Computed values

La5Ag4In (P4/mmm); DFT (r2SCAN); optical reflectivity R at 450 nm: 49 %; optical reflectivity R at 550 nm: 54 %; optical reflectivity R at 633 nm: 55 %; optical reflectivity R at 650 nm: 55 %
Mg2Pd2Zn3 (C2/m); DFT (r2SCAN); optical reflectivity R at 450 nm: 60 %; optical reflectivity R at 550 nm: 76 %; optical reflectivity R at 633 nm: 81 %; optical reflectivity R at 650 nm: 82 %